{"compound": "strontium copper bromide (Sr2Cu2Br)", "space_group": "#187", "method": "r2SCAN", "lowest zone-center optical phonon frequency [cm-1]": 52, "highest Γ-point phonon frequency without LO–TO splitting [cm-1]": 182}
{"compound": "lithium trifluoroberyllate", "space_group": "#148", "method": "r2SCAN+rVV10", "lowest zone-center optical phonon frequency [cm-1]": 35, "maximum phonon frequency ω_max at Γ (with NAC) [cm-1]": 950}
{"compound": "3R β-cuprous thiocyanate", "method": "r2SCAN+D4", "lowest zone-center optical phonon frequency [cm-1]": 120, "maximum phonon frequency ω_max at Γ (with NAC) [cm-1]": 2212}
{"compound": "lithium thallium selenide (LiTlSe2)", "space_group": "#119", "method": "r2SCAN+rVV10", "lowest zone-center optical phonon frequency [cm-1]": 12, "maximum phonon frequency ω_max at Γ (with NAC) [cm-1]": 346}
{"compound": "sodium aluminum hexafluoride", "space_group": "#225", "method": "r2SCAN+rVV10", "lowest zone-center optical phonon frequency [cm-1]": -135, "maximum phonon frequency ω_max at Γ (with NAC) [cm-1]": 724}
{"compound": "lithium platinum silicide (Li3PtSi)", "space_group": "#160", "method": "PBE", "lowest zone-center optical phonon frequency [cm-1]": 187, "highest Γ-point phonon frequency without LO–TO splitting [cm-1]": 479}
{"compound": "CuAlTe2", "space_group": "I-42d", "method": "r2SCAN+rVV10", "lowest zone-center optical phonon frequency [cm-1]": 60, "maximum phonon frequency ω_max at Γ (with NAC) [cm-1]": 334}
{"compound": "lead hafnium sulfide (PbHfS3)", "space_group": "#161", "method": "r2SCAN+rVV10", "lowest zone-center optical phonon frequency [cm-1]": 45, "maximum phonon frequency ω_max at Γ (with NAC) [cm-1]": 425, "average frequency of the IR-active modes [cm-1]": 113}